{"formula": "C₁₂H₁₅NO₆", "sg": "P2₁", "xc": "r2SCAN with spin–orbit coupling", "magnitude of the valence-band spin splitting [meV]": 0.00, "conduction band spin-splitting energy [meV]": 0.00}
{"formula": "KCuCl₄", "sg": "P2₁/c", "xc": "r2SCAN with spin–orbit coupling", "magnitude of the valence-band spin splitting [meV]": 0.00, "valence-band spin-splitting strength αv [eV Å]": 0.00, "conduction band spin-splitting energy [meV]": 0.00, "conduction-band spin-splitting coefficient α [eV Å]": 0.00}
{"formula": "LaPdZn₂Si", "sg": "Imm2", "xc": "r2SCAN", "first-neighbor distance r(Zn–Si) [angstrom]": 2.45, "first-neighbor distance r(Pd–Si) [angstrom]": 2.47, "first-neighbor distance r(La–Pd) [angstrom]": 3.22}
{"formula": "CeMg₁₂", "sg": "I4/mmm", "xc": "r2SCAN", "volumetric mass density [g/cm3]": 2.29}